Computed values

CaNiSn2 in P21/m | r²SCAN | shortest Ni–Sn bond length 2.47 angstrom | shortest Ca–Sn bond length 3.36 angstrom
KCeTeBr2 in Cmcm | r²SCAN+rVV10 | principal EFG component Vzz at the Br site 4.81 ×10²¹ V/m² | Br quadrupolar asymmetry parameter ηQ 0.47 | magnitude of the Br quadrupole coupling constant 35.9 MHz | highest Br NQR frequency 18.6 MHz
La3MgIn12 in P4/mmm | r²SCAN | number of electrons in occupied 5d states per La atom 2.5 | band center ε_5d − EF of occupied La states -2.11 eV | number of electrons in occupied 4f states per La atom 0.1 | band center ε_4f − EF of occupied La states -1.16 eV | number of electrons in occupied 5s states per In atom 1.2 | band center ε_5s − EF of occupied In states -5.12 eV
ordered In0.875Al0.125P in F-43m | r²SCAN+rVV10 | B/G ratio 2.06 | longitudinal speed of sound 5.16 km/s | transverse elastic wave velocity vt 2.80 km/s | mean acoustic wave velocity 3.13 km/s | Debye characteristic temperature 319 K | glass limit of κ_lat 0.70 W/(m·K)
MgAg6Zn in P-6m2 | r²SCAN | atomic volume 17 Å³ per atom
Sc2IrGe2 in P4/mbm | r²SCAN | ΔHf -1.0 eV per atom
CaPb3 in Pm-3m | r²SCAN | shortest Ca–Pb bond length 3.47 angstrom
BaRuVO6 in P312, 99Ru Mössbauer spectrum | r²SCAN | Ru Mössbauer isomer shift with respect to ruthenium metal 0.06 mm/s | Ru quadrupole coupling constant 0.11 mm/s | principal EFG component Vzz at the Ru site 1.44 ×10²¹ V/m² | Ru quadrupolar asymmetry parameter ηQ 0.05
Np2PuF11 in Ibam | r²SCAN+U | neptunium site moment 2.60 μ_B | plutonium site moment 4.44 μ_B
CrTi4Se8 in R-3m | r²SCAN | number of electrons in occupied 3d states per Cr atom 4.8 | band center ε_3d − EF of occupied Cr states -2.05 eV | number of electrons in occupied 3d states per Ti atom 2.7 | band center ε_3d − EF of occupied Ti states -2.93 eV | number of electrons in occupied 4p states per Se atom 4.6 | band center ε_4p − EF of occupied Se states -3.47 eV
ErMo2SbO9 in C2/c | r²SCAN | elastic constant C46 -0.6 GPa
Ni9CuZn2 in P4/mmm | r²SCAN | magnitude of the Zn quadrupole coupling constant 0.164 MHz | highest Zn NQR frequency 0.049 MHz